Simulation summary

ZrFe₂Ge in Fm-3m, no. 225 by M06-SX => V/N 13.3 Å^3/atom
Mg₅S₂SeTe₂ in C2/m, no. 12 by MACE-MPA-0 (machine-learned potential) => V/N 22.1 Å^3/atom
Fe₆CN₂ in P-31m, no. 162, under 15 GPa pressure by PBEsol => V/N 8.6 Å^3/atom
MgBeZn₂O₄ in I-42m, no. 121 by N12-SX => V/N 10.4 Å^3/atom
Li5HF4 in R-3m, +4.5% biaxial strain in the (0001) plane by r2SCAN => V/N 8.5 Å^3/atom
Sb₂CrO₂S₃ in I4/mmm, no. 139, NM calculation by PBEsol => V/N 15.4 Å^3/atom
Ba₄Ga in I4/m, no. 87 by TM => V/N 48.2 Å^3/atom
Ni₇Ge₂Si₂ in P3m1, no. 156, under 3 GPa pressure by MACE-MPA-0 (machine-learned potential) => V/N 11.9 Å^3/atom
CrHfF₆ in I4/mmm, no. 139, under 6 GPa pressure by SevenNet-0 (machine-learned potential) => V/N 16.5 Å^3/atom
SiAs (silicon arsenide) in R3m, no. 160 by rVV10 => V/N 23.6 Å^3/atom
X2-scandium oxyorthosilicate, (001) biaxial strain, ε = +0.75% by PET-MAD-S 1.6+D3(BJ) (machine-learned potential) => V/N 11.6 Å^3/atom
AgNbN₂ in R-3m, no. 166 by PET-OMAD-S (machine-learned potential) => V/N 13.2 Å^3/atom